Calculated properties

Compound; Space group; Case; Method; Remark; Result
NiSi2; Fm-3m; P-vacancy pair (P_Si–V_Si), in the lowest form on its migration path; PBEsol; not checked against measurements; relaxation volume -9.3 Å³
GaP; F-43m; Bi_P at the (111) CTB, a rotation twin, charge 0; r²SCAN (VASP); -; relaxation volume (far from the fault) 17.5 Å³
Ag; Fm-3m; Fe on Ag's site; r2SCAN; -; "relaxation volume (216-site supercell) -3.5 Å³; distance from the defect atom to the nearest Ag atom 2.87 Å; Bader charge of the Fe defect atom 0.51 e; local magnetic moment of the Fe defect atom along the cell's 3.16 μB"
beta-N4Si3; P6_3/m; C-H pair (C_Si–H_i), in its lowest form at each charge; HSE06; not checked against measurements; "relaxation volume (charge +1, Fermi level at the valence band top) -3.0 Å³; relaxation volume (charge +1, Fermi level at the conduction band bottom) -0.8 Å³; slope of the formation energy with tensile biaxial strain in the (001) plane (charge +1, Fermi level at the valence band top) -77 meV/%; slope of the formation energy with tensile strain under uniaxial stress along [100] (charge +1, Fermi level at the valence band top, minimum over orientations) -75 meV/%; slope of the formation energy with tensile strain under uniaxial stress along [100] (charge +1, Fermi level at the valence band top, maximum over orientations) 78 meV/%"
baddeleyite-type HfO2; -; substitutional W impurity at the Hf site (W_Hf), in its lowest form at each charge; HSE06; not checked against measurements; relaxation volume (charge 0) -2.8 Å³
alpha-quartz O2Si; P3_221; substitutional Sb impurity at the Si site (Sb_Si), in its lowest form at each charge; r2SCAN; not checked against measurements; relaxation volume (charge 0) 15.9 Å³
InGaZnO4; P2/m; Mg on Zn's site next to interstitial F, with its cations ordered, in its lowest form at each charge; HSE06; not checked against measurements; "relaxation volume (charge -1, Fermi level at the valence band top) 5.7 Å³; relaxation volume (charge -1, Fermi level at the conduction band bottom) 2.1 Å³; slope of the formation energy with tensile biaxial strain in the (001) plane (charge -1, Fermi level at the valence band top) -213 meV/%; slope of the formation energy with tensile strain under uniaxial stress along [100] (charge -1, Fermi level at the valence band top) -53 meV/%"
rock-salt TaC; Fm-3m; interstitial O, in the lowest form on its migration path; RPBE; not checked against measurements; relaxation volume 11.6 Å³